First-principles data

formula & symmetry & method & result \\
\hline
Ni$_2$Co$_2$RhC$_2$ & Pbam & DFT (PBE) & unit-cell parameter a 6.849 Å; cell parameter along the b axis 7.104 Å; lattice parameter c 2.956 Å \\
In$_3$TlMn$_2$O$_8$ & R3m & r2SCAN meta-GGA & highest spin magnetic moment among all atomic sites 4.500 Bohr magnetons \\